r2SCAN predicts that calcium hexafluorotitanate (CaTiF$_6$) [C2/m] has a mean electronic relative permittivity of 2.050 and a long-wavelength refractive index (mean over directions) of 1.432.

PET-MAD-S 1.6+D3(BJ) (machine-learned potential) predicts that LaH$_2$I [R$\bar{3}$m] (+3% shear strain between [11-20] and [1-100]) has an energy relative to the unstrained cell of 2.075 meV/atom and a shear stress of 1.077 GPa.

HSE06 gives BaGa2S2Se2 [Cccm] a calculated smallest direct gap of 3.299 eV.

r²SCAN+D4 predicts that Ag$_2$CuSr$_3$As$_3$ [R32] has a volume of 24.1 Å³/atom.